Computed values

orthorhombic SrPoS3 [Pna2_1, #33] by r²SCAN+rVV10 => per-atom electron population of the occupied Po(6p) states 2.9, per-atom electron population of the occupied S(3p) states 4.9, DOS-weighted average of E − E_VBM over occupied S 3p states -2.02 eV
monoclinic La2AuSn2 [C2/m, #12] by DFT (r2SCAN) => shear modulus 35.9 GPa, Young's modulus of elasticity 91.6 GPa, ν 0.28, ρ_calc 8.37 g/cm3, bulk modulus 68.4 GPa, universal anisotropy index A^U 0.37
tetragonal TiRh4Zn2Ga [P4/mmm, #123] by DFT (r2SCAN) => shear modulus 94.0 GPa, Young's modulus of elasticity 245 GPa, ν 0.31, ρ_calc 10.1 g/cm3, bulk modulus 211 GPa, universal anisotropy index A^U 0.12
monoclinic Rb3Y2InO6 [C2/m, #12] by r²SCAN with spin–orbit coupling => r²SCAN energy gap with spin-orbit interaction 3.70 eV
triclinic C40H24F4N2O8Rh2 [P-1, #2] by r²SCAN+rVV10 => splitting of the top two valence bands 0.08 eV
orthorhombic Na3MnAs2 [Ibam, #72] by r²SCAN with spin–orbit coupling => magnetocrystalline anisotropy coefficient 0.86 MJ/m³, magnetocrystalline anisotropy (MCA) 0.77 meV per magnetic atom, magnetocrystalline anisotropy field μ₀H_A 6.7 T, magnetic hardness parameter κ 3.21, theoretical maximum energy product 21 kJ/m³, spin magnetisation 0.33 T
monoclinic LaY3Ni2 [C2/m, #12] by DFT (r2SCAN) => formation enthalpy -0.21 eV per atom
NaBaCrH6 [F-43m] by DFT (r2SCAN) => Cr–H nearest-neighbor distance 1.72 angstrom, Ba–H nearest-neighbor distance 2.77 angstrom, Na–H nearest-neighbor distance 2.77 angstrom